DFT results

According to SevenNet-l3i5 (machine-learned potential), TiSi3O8 in Immm, no. 71 has a cell volume per atom of 8.6 A^3/atom. According to PET-OMat-S+D3(BJ) (machine-learned potential), ordered Cd0.2Zn0.8S in R3m, no. 160 has a K0 of 71 GPa. According to PET-OMAD-S (machine-learned potential), In4NAs3 in R3m has a cell volume per atom of 24.8 A^3/atom. According to DFT-PBE, rock-salt columbium carbide in Fm-3m, no. 225 has an average DOS within approximately ±0.2 eV of the Fermi level of 0.362 states/eV per atom and a mean Fermi velocity ⟨vF⟩ of 8.165 10⁵ m/s. At the PBE+D3(BJ) level, a sheet of Janus SnSSe in P3m1 (4 layers) (remark: doubtful) shows a VBM depth below vacuum of 6.35 eV. According to DFT-r2SCAN, the (001) surface of Th2CeO6 in Immm (17.5 Å film) has an average nearest-neighbor distance ⟨dNN⟩ of 2.338 Å, a geometric slab thickness excluding atomic radii of 15.52 Å and a shortest interatomic distance of 2.252 Å. At the vdW-DF level, a neutral missing tungsten atom (site 2 of 2) in ordered W0.5Mo0.5Se1.75Te0.25 in P3m1, no. 156 (36 atoms per supercell, pure elements as reference) (remark: doubtful: it includes the strain energy of another functional's geometry) shows an E_form of 3.77 eV. According to DFT (LDA), Cl substituting for S (site 1 of 2) in Mo4S2Se5Te in P3m1 (1 in 6) (remark: doubtful) has a computed widest band gap in the vicinity of the Fermi level of 0.369 eV. According to SevenNet-0 (machine-learned potential), Hf2ZrCN in R3m (remark: without LO-TO splitting) has a top zone-centre optical mode of 577 cm^-1. According to DFT-HSE06, an ultrathin sheet of indium gallium selenide In2GaSe3 has a computed VBM–CBM gap of 2.60 eV. According to DFT-r2SCAN, bct elemental silicon in I4/mmm, no. 139 has a G_Hill of 50.67 GPa, a modulus of elasticity (Hill average) of 127.7 GPa, a c11 of 152.0 GPa, a c12 of 59.10 GPa, a c13 of 44.70 GPa and a c33 of 199.9 GPa. Experimentally, Si (Fd-3m) has a shear modulus of 68.1 GPa (isotropic-solid value) and a Young's modulus of 165 GPa (single crystal, whisker). At the DFT-PBE level, intermetallic Ag2CuAl2(0 1 0) surface in Immm, no. 71 (film thickness 7.8 Å) shows an average nearest-neighbor distance ⟨dNN⟩ of 2.648 Å, a geometric slab thickness excluding atomic radii of 5.940 Å and a shortest interatomic distance of 2.550 Å. According to DFT-PBE, substitutional molybdenum in alpha-titanium in P63/mmc, no. 194 (1-in-36 replacement) has an energy of substitution of 0.60 eV. At the DFT-PBE level, the (1 0 0) face of scandium aluminum nitride Sc5AlN6 in C2/m, no. 12 (film thickness 9.4 Å) shows a VBM depth below vacuum of 3.26 eV. According to DFT-PBEsol, the (010) surface of LaYO3 in P21/m (3.8 Å film) has a VBM depth below vacuum of 4.67 eV. At the DFT-r2SCAN level, the (10-10) surface of Pd5Ni in P-3m1 (9.6 Å film) (remark: doubtful: it includes the strain energy of another functional's geometry) shows a surface energy of 1.76 J/m2.